{"formula": "SrMoGeO₅", "sg": "C2/c, no. 15", "case": "neutral H interstitial defect, calculated in a cell of 32 atoms", "xc": "r2SCAN", "greatest distance moved by any host atom [Å]": 0.348}
{"formula": "TiNb₂Mn₃(110) surface", "sg": "P4/mmm, no. 123", "case": "d_slab = 6.4 Å", "xc": "AM05", "magnetic moment [μ_B/atom]": 0.5}
{"formula": "MgCdS₂", "case": "(010)-oriented slab, ca. 13 Å thick, outermost magnesium exchanged for mercury", "xc": "r2SCAN", "remark": "doubtful", "workfunction [eV]": 5.0}
{"formula": "CsSnFBr₂(010) surface", "sg": "P2₁/m, no. 11", "case": "d_slab = 13.1 Å", "xc": "optB88-vdW", "remark": "doubtful: it includes the strain energy of another functional's geometry", "specific surface energy [J m-2]": 0.4}